{"compound": "Al₄PN₃", "space_group": "No. 221", "method": "DFT-LDA", "remark": "doubtful: the cell and its end members may not have kept one structure", "energy of mixing ΔE_mix (reference states: AlN and AlP, both in space group Fm3̄m) [meV per atom]": 570.4}